Calculated properties

Boltzmann transport at a constant relaxation time (r2SCAN's bands fitted to HSE06's, with spin-orbit coupling) predicts that PbBa₃O in No. 194 (temperature: 300, bands: hse06, doping: 20) has a thermopower at room temperature for hole doping of 10²⁰ cm⁻³ within the constant scattering time approximation of 57 μV K⁻¹, a conductivity effective mass at a hole concentration of 10²⁰ cm⁻³ and 300 K of 0.32 mₑ, a complexity factor N_v*K* at a hole doping level of 10²⁰ cm⁻³ and T = 300 K of 1.4, a p-type power factor maximised over carrier concentration at room temperature for a 10 fs scattering time of 4.5 μW/(cm K²), a peak thermoelectric power factor (PF) for holes along the most favourable axis at room temperature with a constant relaxation time of 10 fs of 6.3 μW/(cm K²) and a peak σS² along the most favourable axis relative to σS² along the least favourable axis at equal p-type doping (300 K) of 7.3.